At the ωB97M-V//r²SCAN+rVV10 level, adsorbed H2O2 on β-Si3N4(0001) terminated with 6.0 F plus 6.0 NH per nm² (associative (non-dissociative) adsorption at 0.67 nm⁻²) (remark: not checked against measurements) shows an E_slab+ads − E_slab − E_ads,free of -0.55 eV.
According to ωB97M-V/SMD//B3LYP-D4, the aqueous cleavage of the Si-N bond of Si(NH2)3-NHCH3 (a cluster model of SiCN) by HF (3 further explicit waters, etchant at 1 mol/L, associative path) (remark: this method missed its lab check; ωB97M-V's Si-N barriers are far below those from measured etch rates) has a gas-phase electronic contribution to ΔG‡ at 25 °C of -24.3 kJ/mol, a continuum solvation contribution to ΔG‡ at 25 °C of 55.2 kJ/mol, a zero-point correction to the Gibbs free energy barrier at 25 °C of -6.9 kJ/mol, a thermal enthalpy term ΔH‡_therm of the Gibbs energy of activation at 25 °C of 0.2 kJ/mol and an entropic component of the activation free energy (−TΔS, 25 °C) of -1.3 kJ/mol.
According to HSE06 hybrid DFT, zinc on a lattice site complexed with a fluorine interstitial in diamond cubic Si (No. 227) (charge +1, spin 1, about Cs symmetry, nucleus: F with 1 Si at 1.64 Å and 1 Zn at 2.09 Å, part of the defect, 3.1 Å from the atom with the most spin) (remark: the ground state is unsure; not fully relaxed; sensitive to the k-mesh) has a site spin magnetisation (Voronoi-cell integration) of 0.030 electrons and a site-projected net spin of p character (PAW sphere) of 0.009 electrons.
According to HSE06 on r²SCAN geometries, an In atom (bonded to 6 O at 2.08 to 2.31 Å) in amorphous InGaZnO4 of low density (4.75 g/cm³) (defect-free, quenched sample 7) (remark: such values missed their lab check, which had only other elements; a learned potential made the glass) has a ¹¹⁵In NMR quadrupolar coupling parameter C_Q of 151 MHz.
According to B2GP-PLYP-D3(BJ)//ωB97X-D3(BJ), the gas-phase dissociative ionization e⁻ + Ti(OiPr)3 → Ti(OiPr)2⁺ + OiPr + 2 e⁻ (remark: not checked against measurements) has a thermodynamic threshold (T = 0 K) of 10.89 eV.
According to r²SCAN-D4//ωB97X-D3(BJ), gaseous NbH5 (name: niobium pentahydride) (remark: not checked against measurements) has an ionisation energy (vertical) of 10.90 eV, an IE_ad (rearranged cation structure) of 7.87 eV, a vertical electron affinity of 1.41 eV, an adiabatic electron affinity (EA_a) of 1.70 eV and an anion vertical detachment energy of 1.90 eV.
At the HISS level, H at an interstitial site in amorphous In-Ga-Zn oxide (In:Ga:Zn = 1:3:2 at. ratio) (168-atom supercell, sample 3) (remark: a learned potential made the glass; not checked against measurements) shows an energy below the CB edge at which the formation energies of the most stable +1 site and the most stable -1 site cross (hydride only for charge -1) of -0.46 eV and a +1/-1 transition level depth below the conduction band edge, from the global-minimum site of each charge state of -0.17 eV.
At the DD-r²SCAN level, zirconium at the aluminum position in w-AlN (total magnetic moment 0 μB for q = +1 and 1 μB for q = 0) (remark: the carrier changes its orbital on the way; from an extrapolated curve; such barriers missed their lab check, and real ones can be far lower) shows a classical thermal barrier for electron capture from the 1D configuration-coordinate model, starting charge state +1 of 0.17 eV.
At the GGA-PBEsol level, layered hexagonal (held flat) Al0.75Sc0.25N with compensating vacancies on 4.17% of the cation sites and compensating vacancies on 4.17% of the N sites (0 GPa, Al34Sc12N46 quasirandom supercell, single configuration) shows a cell length a of 3.400 Å and a unit-cell edge c of 4.266 Å.
At the r²SCAN ΔSCF on r²SCAN+rVV10 geometries level, an N atom (in C7H20HfN3; bonded to H, C and Hf; accepting an H bond from O) of the adsorbed product of the step O-Hf(NEtMe)3* + MeNH2 → O-Hf(NHMe)(NEtMe)2* + HNEtMe (earlier: Hf(NEtMe)4 binds at O-H and loses NEtMe as HNEtMe) on α-cristobalite SiO2(101) with 4.9 Q³ silanols/nm² (areal coverage of 0.61 per square nanometer) (remark: not checked against measurements; the product may have lower forms) shows a core-level N 1s binding-energy shift (relative to N bonded to 2 H and C in gaseous MeNH2) of -1.79 eV, an initial-state part of the N 1s shift (relative to N bonded to 2 H and C in gaseous MeNH2) of 0.28 eV and a final-state (screening) part of the N 1s shift (relative to N bonded to 2 H and C in gaseous MeNH2) of -2.07 eV.
At the optB88-vdW//rev-vdW-DF2 level, the MoSi2(10-11) surface reaction SiFI2* → SiI2* + F* (hexagonal crystal structure, Si-terminated slab) (remark: the same calculation in rev-vdW-DF2 missed its lab check; an adsorbate has partly split) shows a transition-state energy relative to the adsorbed reactant of 0.69 eV.
At the optB88-vdW//r²SCAN+rVV10 level, Mo(CO)6 adsorbed on a full inhibitor layer of methanesulfonic acid (bound by MeSO3H + OH* → CH3SO3* + H2O; 3.6 per nm²) on a-Al2O3 with an OH site density of 7.2 sites/nm² (supercell area of 1.11 nm²) (remark: not checked against measurements; one patch of a glass that a learned potential made; the slab has a lower form) shows a ΔE_ads for the molecularly adsorbed state (negative = stable) of -0.65 eV.
According to rev-vdW-DF2, the reaction Si(CH3)2(OC(CH3)(CHC(CH3)(O)))* → Si(CH3)(OC(CH3)(CHC(CH3)(O)))* + CH3* on Mo(110) (remark: this method missed its lab check) has a transition-state energy relative to the adsorbed reactant of 0.45 eV.
At the HSE06 on r²SCAN geometries level, an O atom (bonded to 3 Ga; 2.58 Å from the defect) at interstitial H (charge -1; as H on metal; nearest metals Ga at 1.6 Å, Ga at 2.1 Å, Ga at 2.8 Å, Ga at 2.8 Å and Ga at 3.5 Å) in amorphous form of Ga2O3 (remark: such values missed their lab check; a learned potential made the glass; usually not the lowest form at this charge) shows a ¹⁷O quadrupolar coupling constant C_Q of 5.18 MHz.
According to r²SCAN+rVV10//rev-vdW-DF2, the reaction Ir(MeCp)(chd)* → Ir(cyclo[C(CH2)CHCHCHCH])(chd)* + H* on Ir(111) precovered with 5.0 O per nm² (1.61 nm² cell, chd: 1,3-cyclohexadiene) (remark: the same calculation in rev-vdW-DF2 missed its lab check on clean surfaces' barriers; any barrier to entering the layer is left out) has a saddle-point energy with respect to the gaseous reactant of -1.03 eV.
At the r2SCAN meta-GGA level, a titanium interstitial in CuAu-ordered Ga0.5Al0.5As (No. 115) (atomically ordered alloy) (remark: the spin is unsure; a lower state may be missing) shows a N_unpaired (q = +2) of 2, a N_unpaired (q = +1) of 3, a Ti site-projected magnetic moment inside the PAW augmentation sphere, defect charge +2 of 1.43 Bohr magnetons and a Ti site-projected magnetic moment inside the PAW augmentation sphere, defect charge +1 of 1.79 Bohr magnetons.
At the HSE06 + a hydrogenic model with r²SCAN's band mass level, tin at the indium position in zinc-blende InP (No. 216) (remark: this method missed its lab check) shows an E(1+/0) - E_VBM of 1.42 eV and an E_CBM - E(1+/0) of 0.00 eV.
At the PBEsol on HSE06 geometries level, copper at the zinc position complexed with a missing zinc atom in zincite (ZnO) (charge 0, spin 3/2, about C1 symmetry, nucleus: Cu with 4 O at 1.82 to 1.94 Å, part of the defect and with the most spin) (remark: transition-metal guests' couplings missed their lab check; another electronic state than HSE06's; sensitive to the k-mesh; rough, as it's sensitive to the k-mesh; the orbital term is left out, and may be large) shows a ⁶³Cu anisotropic HFCC T with A∥ = A_iso + 2T of 31.3 MHz.
According to r²SCAN+rVV10//PBE0-D3(BJ), the gas-phase reaction Al(N(CH3)2)2(dmap) → Al(N(CH3)2)2 + dmap (dmap: 1-dimethylamino-2-propoxide) (remark: not checked against measurements) has a reaction enthalpy ΔrH at T = 298 K of 519.5 kJ/mol.
At the LAK + Boltzmann transport level, fcc Al(111) with one adsorbed C atom per cell (111 Å² surface cell) (remark: the same calculation in r2SCAN missed its lab check) shows a degree of diffuse electron scattering, 1 - p (0 when purely specular) of 0.681, a surface-scattering contribution to the resistivity–thickness product per surface, thick-film limit of 6.59 μΩ cm nm, a σ_diff per defect of 22.6 Å² and a Δ(ρt) relative to the clean surface, per defect per nm² of 2.18 μΩ cm nm.
At the r2SCAN meta-GGA level, a free-standing 1.21 nm diameter [110] nanowire of TiN (No. 225) (Ti18N18 per period, 36 atoms in total) shows a fraction of bulk bonds broken in the ideal cut (bond cutoff 2.54 Å) of 17 % and a fraction of undercoordinated atoms in the ideal bulk-cut structure of 50 %.
At the HSE06-D3//r²SCAN+rVV10 level, SiBr4/anatase-TiO2(101), clean surface (associative (non-dissociative) adsorption at 0.86 nm⁻²) (remark: not checked against measurements; at best metastable, as a reacted form is lower in r2SCAN+rVV10) shows an E_slab+ads − E_slab − E_ads,free of -1.44 eV.
At the r²SCAN-D4//ωB97X-D3(BJ) level, dissociative electron capture by AsH2(OH) in the gas phase giving AsH2 + OH⁻ (remark: not checked against measurements) shows a thermodynamic threshold (T = 0 K) of 1.51 eV.
At the r2SCAN meta-GGA level, an O atom (bonded to 1 In, 1 Ga and 1 Zn; 3.06 Å from the defect) at an O vacancy (charge 0; the missing O was bonded to 2 In and 2 Zn; nearest metals Zn at 1.7 Å, In at 1.8 Å, In at 2.0 Å, Zn at 2.4 Å and Zn at 3.1 Å) in amorphous In-Ga-Zn oxide (In:Ga:Zn = 5:1:6) (remark: not checked against measurements; a learned potential made the glass; with the core hole its sign may differ) shows an initial-state O 1s binding energy relative to the average for oxygen in the defect-free film of -0.26 eV and an initial-state O 1s core-level shift (CLS) from the same atom's binding energy in the pristine structure of 0.08 eV.
According to HSE06 hybrid DFT, a vacancy of S in zinc-blende ZnS (F-43m) (in its lowest form at each charge) (remark: not checked against measurements) has a CTL (+2/0) referenced to the valence band edge, cell volume changed hydrostatically by -1.5% of 1.664 eV, a CTL (+2/0) referenced to the valence band edge, cell volume changed hydrostatically by +1.5% of 1.946 eV, a charge transition level ε(+2/0) relative to the VBM at -2% biaxial strain in the (001) plane, most favorable defect orientation of 1.599 eV, a charge transition level ε(+2/0) relative to the VBM at +2% biaxial strain in the (001) plane, most favorable defect orientation of 1.869 eV, a CTL (+2/0) from the valence band edge at -1% strain, [110] uniaxial loading, most favourable orientation of 1.718 eV and a CTL (+2/0) from the valence band edge at +1% strain, [110] uniaxial loading, most favourable orientation of 1.813 eV.
According to r²SCAN+rVV10, the reaction O-H* + Si2Cl6 → O-Si(SiCl3)Cl2* + HCl (first ligand exchange; SiCl3 = trichlorosilyl) on hydroxylated monoclinic HfO2(-111) surface with terminal and bridging OH densities of 2.3 and 2.3 nm⁻², respectively (surface supercell of 1.31 nm²) (remark: not checked against measurements) has an E_ads of the unreacted molecule (negative = bound) of -1.65 eV, a reaction energy from separated reactants to separated products of -1.54 eV, a ΔE_rxn from the separated reactants to the adsorbed products, prior to desorption of -2.20 eV and an energy required to desorb the gaseous product of 0.65 eV.
According to DFT-LDA, (Bi, Ta) co-doped rutile TiO2 with 1 Bi and 1 Ta on Ti sites in 8 formula units (lowest-energy configuration found, relaxed to zero stress, space group Cm, parent rutile axes with a ≤ b) (remark: not checked against measurements; undoped rutile TiO2 comes out much too soft; includes local shifts around the defects) has a site-averaged Ti polar displacement δa of 0.086 Å, a polar displacement parallel to b averaged over titanium sites of 0.086 Å and an average Ti polar off-centering along c of 0.042 Å.
At the r2SCAN meta-GGA level, TiS (No. 187) (after r2SCAN structural relaxation) shows an average carrier speed at the Fermi level of 3.04 ×10⁵ m/s.
According to DFT-LDA, rocksalt AlN co-doped with 4.17% Ti on the cation sublattice and 4.17% C on the anion sublattice (0 GPa, Al46Ti2C2N46 quasirandom supercell, single configuration) (remark: the same calculation in r2SCAN+rVV10 missed its lab check) has an energy above the wurtzite phase of 173.2 meV per formula unit.
According to HSE06 hybrid DFT, a Ge DB (back bonds: 2 Ge, 1 O) + Cl near the HfO2/Ge(001) interface (distance from interface 2 0.3 Å, within Ge, underside (001) face adjoining HfO2) (remark: one site in one model; the site was built around H, so may be tight; a lower structure may be missing; not checked against measurements) has an Eb(Cl) at constant q = 0 (vs. free Cl atom, Eb > 0 means bound) of 2.20 eV, a Cl detachment energy to a free atom (electron chemical potential at the Ge valence band top, positive if bound) of 2.20 eV, a chlorine binding energy referenced to the free atom for a Fermi level in the middle of the germanium band gap (positive when bound) of 1.90 eV and an Eb vs. free Cl atom (EF = EC of Ge, positive if bound) of 1.56 eV.
According to r2SCAN meta-GGA, polar orthorhombic (Pca21) Hf0.5Zr0.5O2 with Ge on 6.25% of the cation sites ((111) film at 0% biaxial strain, one quasi-random Hf15Zr15Ge2O64 cell, single domain, axis 1 the long one and 3 along the polarization as counted from fluorite) (remark: not checked against measurements) has a piezoelectric modulus e33 of -1.83 C/m2, a piezoelectric modulus e31 of -2.89 C/m2, a piezoelectric modulus e32 of -1.88 C/m2, a piezoelectric modulus e15 of -0.57 C/m2 and a piezoelectric modulus e24 of 0.79 C/m2.
At the binary-encounter-Bethe (BEB) theory on Hartree-Fock orbitals with an ωB97M-V threshold level, gaseous SeOF (name: fluorooxoselenium) (remark: not checked against measurements) shows an electron-impact TICS at 100 eV of 5.35 Å², an electron-impact TICS at 200 eV of 4.59 Å², an electron-impact TICS at 500 eV of 2.87 Å² and an electron-impact TICS at 1000 eV of 1.79 Å².